{"compound": "interstitial C near the interface of SiO2 with the ±c faces of 4H-SiC", "system": "4.2 Å into the 4H-SiC from interface 1, the Si face, (0001), of 4H-SiC against SiO2, bonded to 1 C + 2 Si at charge +2, bonded to 1 C + 3 Si at charge -2", "method": "TASK", "remark": "one site in one model; shallow levels aren't counted; a lower state of another sort isn't counted; its depth differs with its charge", "lowest-formation-energy charge state with the Fermi level at the valence band edge of 4H-SiC [e]": 2, "q(E_F = E_C), 4H-SiC [e]": -2}
{"compound": "interstitial H near the interface of Al2O3 on 4H-SiC(0001)", "system": "1.2 Å into the amorphous Al2O3 from interface 1, the Si face, (0001), of 4H-SiC against Al2O3, bonded to 1 O at charge +1, bonded to 2 Al at charge -1", "method": "r²SCAN", "remark": "one site in one model; shallow levels aren't counted; includes a wider rearrangement of the stack; its depth differs with its charge", "lowest-formation-energy charge state with the Fermi level at the valence band edge of 4H-SiC [e]": 1, "q(E_F = E_C), 4H-SiC [e]": -1}